{"formula": "the reactant complex of the gas-phase abstraction RhCl3 + CH3 → RhCl2 + CH3Cl", "case": "doublet", "xc": "ωB97M-V//ωB97X-D3(BJ)", "remark": "not checked against measurements; a ground state's spin is unsure", "relative enthalpy ΔH at 298 K (isolated reactants taken as zero) [kJ mol⁻¹]": -202.7}
{"formula": "product complex of the gas-phase reaction HfCp2Cl2 + SiF(OH)(OSiH3)2 → Hf(OSiF(OSiH3)2)CpCl2 + CpH", "case": "singlet; second reactant: a molecular model of a silanol beside a fluoride; surface modeled: silica", "xc": "PW6B95-D3(BJ)//ωB97X-D3(BJ)", "remark": "not checked against measurements", "relative enthalpy ΔH at 298 K (isolated reactants taken as zero) [kJ mol⁻¹]": -47.1}
{"formula": "entrance-channel complex of the gas-phase SiH3N(CH3)2 + BCl3 → SiH2ClN(CH3)2 + BHCl2 exchange reaction", "case": "singlet state", "xc": "r2SCAN-D4//ωB97X-D3(BJ)", "remark": "not checked against measurements", "relative enthalpy ΔH at 298 K (isolated reactants taken as zero) [kJ mol⁻¹]": -94.4}
{"formula": "product complex of the gas-phase reaction Si(CH3)3(OCH3) + Si(NH2)4 → Si(CH3)3(NHSi(NH2)3) + CH3OH", "case": "singlet; second reactant: a molecular model of an amino group; surface modeled: silicon nitride", "xc": "ωB97M-V//ωB97X-D3(BJ)", "remark": "not checked against measurements", "relative enthalpy ΔH at 298 K (isolated reactants taken as zero) [kJ mol⁻¹]": 6.7}
{"formula": "the reactant complex of the gas-phase ligand exchange Ru(C2H5)Cp(CO)2 + Al(CH3)2Cl → RuCpCl(CO)2 + Al(C2H5)(CH3)2", "case": "singlet", "xc": "PBE0-D3(BJ)//ωB97X-D3(BJ)", "remark": "not checked against measurements", "relative enthalpy ΔH at 298 K (isolated reactants taken as zero) [kJ mol⁻¹]": -45.6}
{"formula": "the reactant complex of the gas-phase ligand exchange RhCl(CO)2 + Zn(C2H5)2 → Rh(C2H5)(CO)2 + Zn(C2H5)Cl", "case": "singlet", "xc": "PW6B95-D3(BJ)//ωB97X-D3(BJ)", "remark": "not checked against measurements", "relative enthalpy ΔH at 298 K (isolated reactants taken as zero) [kJ mol⁻¹]": -82.8}
{"formula": "reactant complex of the gas-phase reaction Hf(CH3O)(MeCp)2(CH3) + C6H5OH → Hf(OC6H5)(CH3O)(MeCp)(CH3) + MeCpH", "case": "singlet; second reactant: a molecular model of a phenolic hydroxyl; surface modeled: an oxidised carbon mask, or a resist; MeCpH: 1-methylcyclopentadiene", "xc": "PW6B95-D3(BJ)//ωB97X-D3(BJ)", "remark": "not checked against measurements", "relative enthalpy ΔH at 298 K (isolated reactants taken as zero) [kJ mol⁻¹]": -40.8}
{"formula": "the product complex of the gas-phase ligand exchange InF3 + BH3 → InHF2 + BH2F", "case": "singlet", "xc": "r2SCAN-D4//ωB97X-D3(BJ)", "remark": "not checked against measurements", "relative enthalpy ΔH at 298 K (isolated reactants taken as zero) [kJ mol⁻¹]": -241.7}
{"formula": "post-reaction complex of the ligand exchange Al(C2H5)3 + Al(CH3)3 → Al(C2H5)2(CH3) + Al(C2H5)(CH3)2 in the gas phase", "case": "singlet state", "xc": "PBE0-D3(BJ)//ωB97X-D3(BJ)", "remark": "not checked against measurements", "relative enthalpy ΔH at 298 K (isolated reactants taken as zero) [kJ mol⁻¹]": -99.7}
{"formula": "reactant complex of the gas-phase oxidative addition Ru(PhEt) + CH3OH → RuH(CH3O)(PhEt)", "case": "triplet; PhEt: ethylbenzene", "xc": "PW6B95-D3(BJ)//ωB97X-D3(BJ) (ωB97X-V for some structures)", "remark": "not checked against measurements", "relative enthalpy ΔH at 298 K (isolated reactants taken as zero) [kJ mol⁻¹]": -54.5}
{"formula": "reactant complex of the gas-phase addition Mo((CH3)3CN)2(N(CH3)2)2 + H2O → Mo((CH3)3CNH)((CH3)3CN)(N(CH3)2)2(OH)", "case": "singlet state", "xc": "PW6B95-D3(BJ)//ωB97X-D3(BJ)", "remark": "not checked against measurements", "relative enthalpy ΔH at 298 K (isolated reactants taken as zero) [kJ mol⁻¹]": -21.0}
{"formula": "the product complex of the gas-phase ligand exchange Cu(P(CH3)3)(acac) + AlH3 → CuH(P(CH3)3) + AlH2(acac)", "case": "singlet; acac: acetylacetonate", "xc": "PW6B95-D3(BJ)//ωB97X-D3(BJ)", "remark": "not checked against measurements", "relative enthalpy ΔH at 298 K (isolated reactants taken as zero) [kJ mol⁻¹]": -215.0}